DFT results

(110)-oriented silicon with hydrogen surface termination outside the reaction site, band of the rock of CH3 bonded to Si (mixed with the wag of SiH2 bonded to C and Si; the higher in wavenumber of 2 such; 2 modes per cell) at the reacting site before the step SiH2CH3* → SiH* + CH4(g) (at two bonded surface atoms (Si-SiH2CH3 and Si-H)), 1.3 nm² cell; rev-vdW-DF2 (remark: not checked against measurements); infrared intensity (per cell, field normal to the surface) 99 km/mol
glassy SiO2, one HCl molecule; transition-state theory on r²SCAN+rVV10 (remark: not checked against measurements; a learned potential made the glass; uncertain by an order of magnitude or more; a real film may be far more permeable); log10 of the permeability in mol/(m s Pa) (dilute gas, 200 °C, median over 5 cells) -28.8; log10 of the permeability in mol/(m s Pa) (dilute gas, 400 °C, median over 5 cells) -24.8; log10 of the permeability in mol/(m s Pa) (dilute gas, 900 °C, median over 5 cells) -20.6
dissociation of adsorbed CH3CH2CH3 into adsorbed CH3CH2CH2 and H on the Al/Ni-terminated NiAl(110) surface; harmonic transition-state theory on r²SCAN+rVV10//rev-vdW-DF2 (remark: the same calculation in rev-vdW-DF2 missed its lab check on barriers); log10 of the forward rate constant in s⁻¹ (200 °C) -0.4; log10 of the forward rate constant in s⁻¹ (300 °C) 1.7; log10 of the forward rate constant in s⁻¹ (400 °C) 3.2; log10 of the backward rate constant in s⁻¹ (300 °C, per site at unit coverages) 6.3; log10 of the reaction probability per collision from the gas (300 °C) -10.9
slab model of the orthorhombic Pbcn ZrO2 (100) surface (free-standing, 6 cation layers), indexed on a 5.0 × 5.6 × 5.2 Å cell, bare; r²SCAN+rVV10 (remark: not checked against measurements); energy of the crystal that it was cut from relative to the bulk monoclinic (P21/c) phase 142.5 meV per cation